Crystal	Case	Theory	Remark	0/-1 trap level above the valence band edge of amorphous InGaZnO4 [eV]	Conduction band minimum of amorphous InGaZnO4 minus the (0/-1) charge transition level [eV]	0/-1 trap level above the valence band edge of amorphous SiO2 [eV]	Conduction band minimum of amorphous SiO2 minus the (0/-1) charge transition level [eV]
interstitial H near the interface of amorphous SiO2 on amorphous InGaZnO4	4.0 Å into the amorphous InGaZnO4 from interface 2, bonded to 1 O at charge +1, bonded to 1 Ga at charge -1	HSE06	one site in one model; a metastable level; this method missed its lab check	1.58	1.04	2.75	4.72